| formula | symmetry | system | functional | strain perpendicular to the (0001) plane [%] |
|---|---|---|---|---|
| InBP2 | #160 | biaxially strained by -3.6% in the (0001) plane | DFT (PBE) | 2.006 |
| NiAs-type CrTe | - | biaxially strained by -3% in the (0001) plane | DFT (PBEsol) | 2.888 |
| S | #152 | biaxially strained by +2.25% in the (0001) plane | PBE+D3(BJ) | -0.351 |
| HfZrCN | R3m | -1% biaxial strain in the (0001) plane | DFT (PBE) | 0.590 |
| HfNb3WC5 | #160 | biaxially strained by -1% in the (0001) plane | DFT (PBEsol) | 0.739 |
| SrHfCO | #160 | biaxially strained by -1.6% in the (0001) plane | DFT (PBE) | 0.729 |
| YbMn2Sb2 | P-3m1 | -3% biaxial strain in the (0001) plane | DFT (PBEsol) | 3.015 |
| ordered CdS0.5Se0.5 | #160 | biaxially strained by +1% in the (0001) plane | DFT (PBEsol) | -0.890 |
| Pb3S2Se | P-3m1 | -0.8% biaxial strain in the (0001) plane | DFT-LDA | 0.932 |
| BP | #187 | biaxially strained by -2% in the (0001) plane | rev-vdW-DF2 | -0.175 |
| Nb3WMo3 | #160 | biaxially strained by +3% in the (0001) plane | DFT (r2SCAN) | -2.426 |
| 4H-SiC | P63mc | -2.4% biaxial strain in the (0001) plane | DFT (PBEsol) | 0.518 |
| W2MoN3 | #146 | biaxially strained by -1.6% in the (0001) plane | DFT (PBEsol) | 1.195 |
| Mn2ZrTiO6 | R3 | +1.5% biaxial strain in the (0001) plane | DFT-LDA | -1.552 |
| Cd2AsCl | #156 | biaxially strained by +2% in the (0001) plane | DFT (PBE) | -1.968 |
| WMo3S8 | P-6m2 | -0.5% biaxial strain in the (0001) plane | PBE+D3(BJ) | 0.172 |